Calculated properties

Compound & Space group & System & Functional & Remark & Relative enthalpy (1T phase taken as zero) [meV per atom] \\
\hline
pyrite-type PdSe$_{2}$ & - & 3 GPa & AM05 & doubtful: it includes the strain energy of another functional's geometry & 37.36 \\
TiSe$_{2}$ & P6$_{3}$/mmc & 2 GPa & DFT-LDA & - & 147.6 \\